DFT results

[RPBE on rescaled rev-vdW-DF2 geometries] O in a subsurface interstitial site below the Ni-terminated (100) face of Ni2Si in the δ phase, b < a < c setting, O coverage 1.9 nm⁻², lowest-energy site 2.15–4.3 Å deep (remark: the same calculation in rev-vdW-DF2 missed its lab check on pure metals): ΔE relative to on-surface O = 2.88 eV
[RPBE on rescaled rev-vdW-DF2 geometries] interstitial O atom beneath the Pt(111) surface, least tightly bound of 2 adsorbed O per cell (4.2 per nm²), incorporated at its most favorable site up to 2.15 Å into the slab, with the others kept on the surface (remark: the same calculation in rev-vdW-DF2 missed its lab check on pure metals): ΔE relative to on-surface O = 1.34 eV
[r2SCAN+rVV10 on rescaled rev-vdW-DF2 geometries] subsurface interstitial O under the Ru(10-10) surface, the most weakly bound atom of an adsorbed layer of 14.4 O atoms/nm² (10 per cell), with the others left on the surface, most stable site up to 2.15 Å deep (remark: the same calculation in rev-vdW-DF2 missed its lab check on pure metals; reference state: metastable, as a structure with a displaced host atom lies lower): ΔE relative to on-surface O = 0.00 eV
[rev-vdW-DF2] subsurface interstitial O under the Al-terminated γ-TiAl(110) surface, indices of the four-atom cell, the most weakly bound atom of an adsorbed layer of 10.2 O atoms/nm² (7 per cell), with the others left on the surface, most stable site 2.15 to 5 Å deep (remark: this method missed its lab check on pure metals): ΔE relative to on-surface O = 0.58 eV